Simulation summary

At the r2SCAN+U level, Mg3V4(PO4)6 (P-1) shows an incompressibility of 131 GPa.
At the r2SCAN meta-GGA level, CuZn2O3 (Pm) shows a largest local moment of 0.61 μ_B, a saturation magnetization of 0.00 T and an energy advantage of parallel spin alignment over the best alternative arrangement of -4 meV per magnetic atom.
At the r2SCAN+rVV10 level, orthorhombic BeGe₂P₂ (F222, orthorhombic) shows a mass per unit volume of 3.91 g/cm³, a formation energy ΔE_cp relative to the most competing phases of 30 meV/atom and an E_coh per atom of 4.06 eV atom⁻¹.
At the HSE06 hybrid DFT level, orthorhombic ordered Cd₀.₅Zn₀.₅S (Pmn2₁, orthorhombic) shows a magnetic moment of 0.00 μ_B/atom.
At the r2SCANh level, trigonal CaFe₈In₄V₂O₂₄ (P3̄m1, trigonal) shows a volume of 11.9 Å^3/atom.
According to r2SCAN+rVV10, hexagonal GeTaSe₄ (P6̄m2, hexagonal) (remark: the magnetic order is undecided) has a largest local moment of 0.40 μ_B, a saturation magnetization of 0.00 T, a magnitude of the spin polarisation P at the Fermi energy of 0.00 % and an energy advantage of parallel spin alignment over the best alternative arrangement of 0.0 meV per magnetic atom.
According to r2SCAN+U, monoclinic CsRbTl₂Fe₂Cr₂V₂O₁₀(PO₄)₂ (P2₁/m, monoclinic) has a mass per unit volume of 4.77 g/cm³ and a formation energy ΔE_cp relative to the most competing phases of 26 meV/atom.
At the r2SCAN meta-GGA level, Tl2SrAs2O7 (C2) shows a shear modulus G of 15 GPa and an E of 41 GPa.
According to r2SCAN meta-GGA, the (213) surface of BeSnP2 (I-42d) (remark: may be polar) has a surface energy γ of 1.09 J/m2.
According to r2SCAN meta-GGA, tetragonal ScCr₂Si₂ (I4/mmm, tetragonal) has a shear modulus G of 61 GPa and an E of 153 GPa.
At the HSE06 hybrid DFT level, monoclinic Fe₁₁O₁₆ (Pm, monoclinic) shows a magnetic moment of 0.89 μ_B/atom.
According to DFT (PBEsol), B20 CrGe (P213) has an incompressibility of 172 GPa.
According to r2SCAN meta-GGA, monoclinic Sr₅C₂Te (Cm, monoclinic) has a volume of 38.4 Å^3/atom.
At the DFT (PBEsol) level, quartz (SiO₂) (P3₂21, trigonal) shows a magnetic moment of 0.00 μ_B/atom.
According to r2SCAN+rVV10, monoclinic Zn₂OS (P2₁, monoclinic) has a mass per unit volume of 4.82 g/cm³, a formation energy ΔE_cp relative to the most competing phases of 45 meV/atom and an E_coh per atom of 3.60 eV atom⁻¹.
At the DD-RSH-CAM level, AlBO3 (C2/c) shows a calculated band-gap energy of 10.61 eV.